Computed values

Hf2SrBa2O7 (I4/mmm, No. 139) by GGA-PBEsol (remark: without LO-TO splitting) → highest zone-center phonon 733 cm-1
InSiTe3 (P-31m), -2.4% uniaxial strain along [1-100] by r2SCAN+D3(BJ) → energy relative to the unstrained cell 4.357 meV/atom, uniaxial stress, positive in tension -1.910 GPa
NbCs3Se3Te (R3m, No. 160) by GGA-PBEsol → hole mass (harmonic mean over directions) 1.522 m_e, shear modulus (Hill average) 5.69 GPa, Young's modulus (Hill average) 14.89 GPa, elastic constant C11 15.34 GPa, elastic constant C12 7.95 GPa, elastic constant C13 13.61 GPa
Ge2BiSbTe5 (R3m, No. 160) by rVV10 → formation energy -0.1 eV/atom
MgRuGa (Pmmm), +2.4% biaxial strain in the (100) plane by SG4 (remark: without LO-TO splitting) → highest zone-center phonon 303 cm-1
InHfSc2C (P4/mmm, No. 123), +1.5% uniaxial strain along [110] by r²SCAN → lowest optical phonon at the zone centre (negative if imaginary) 116.0 cm⁻¹
AgMg2BaSi (I4mm, No. 107) by PET-OMAD-S (machine-learned potential) → formation energy -0.3 eV/atom
Ag2MgSiTe4 (I-42m, No. 121), -3% biaxial strain in the (100) plane by GGA-PBEsol → energy relative to the unstrained cell 7.130 meV/atom, mean in-plane stress, positive in tension -1.247 GPa